Calculated properties

AlCuTa (Imma, no. 74)
functional: PBEsol
phonon-limited resistivity at 300 K: 24 μΩ cm

CsH₂KO₂ (P1, no. 1)
functional: LDA
mean electronic relative permittivity: 2.828
long-wavelength refractive index (mean over directions): 1.682

Li3H3I2ClBr3 (Cm)
functional: PBEsol
static dielectric constant: 6

AsCsMg₄P₂ (P4/mmm, no. 123)
functional: SG4
mean electron effective mass: 0.33 m_e

Cd₄Hg₃MgSe₈ (P3m1, no. 156), on the lattice of MgCd4Hg3S8
functional: HSE06
calculated band gap: 1.0 eV

CaI₆RbSb (P312, no. 149)
functional: HSE06
lowest optical phonon at the zone centre (negative if imaginary): 17.90 cm⁻¹

AlGaIn₂N₄ (Pc, no. 7)
functional: r²SCAN
volume: 13 Å³/atom

Bi₂HgInP₂ (Pm, no. 6)
functional: PBEsol
bulk modulus: 51 GPa

CGaMo₂ (R3m, no. 160)
functional: r²SCAN
formation energy: -0.2 eV/atom

NbSe₂Te₂W (P3m1, no. 156)
functional: rVV10
formation energy: -0.4 eV/atom

Al₄Ba₂GaIn₃Sr₂ (I4mm, no. 107)
functional: r²SCAN
density: 4.604 g/cm³
mean distance to the nearest neighbour: 3.008 Å
lattice constant a: 6.610 Å
lattice constant c: 16.05 Å
mean distance from Ga to its 4 nearest neighbours: 2.741 Å
mean distance from In to its 4 nearest neighbours: 2.902 Å

RuSi₂W (P6̄m2, no. 187)
functional: PBEsol
calculated band gap: 0.0 eV

ordered HgSe₀.₇₅Te₀.₂₅ (R3m, no. 160)
functional: Stillinger-Weber (force field)
lowest optical phonon at the zone centre (negative if imaginary): 28.85 cm⁻¹

Mo₂NbSe₂Te₄ (P3m1, no. 156), -4.5% biaxial strain in the (0001) plane, other dimensions held
functional: r²SCAN+rVV10
remark: without LO-TO splitting
highest zone-center phonon frequency: 322 cm-1

VMnFeSn (F-43m)
functional: HISS
lowest optical phonon at the zone centre (negative if imaginary): 175.4 cm⁻¹

CaMg2H6 (P4/mmm)
functional: r²SCAN
lowest optical phonon at the zone centre (negative if imaginary): 155.2 cm⁻¹